DFT results

Q: What does hybrid DFT (HSE06) give for Ti3Te5 (P-1, no. 2)?
A: The largest sphere-integrated Ti moment magnitude is 0.86 μ_B.

Q: What does DFT (r2SCAN) give for SrPdCuSn2 (I-4m2, no. 119)?
A: The lightness (L*) is 70, the CIE 1976 a* coordinate is 6, the CIELAB b* is -7 and the C*ab is 9.

Q: What does hybrid DFT (HSE06) give for Cs3Tb2US6 (C2/m, no. 12) (remark: 4f levels left out)?
A: The theoretical VBM–CBM gap is 0.75 eV.

Q: What does DFT (r2SCAN) give for SrNi2GeP (I4mm, no. 107)?
A: The ε2^inter(0.5 eV) is 28, the ε2^inter(0.75 eV) is 22, the ε2^inter(1 eV) is 14, the ε2^inter(1.25 eV) is 15, the ε2^inter(1.5 eV) is 19 and the ε2^inter(2 eV) is 12.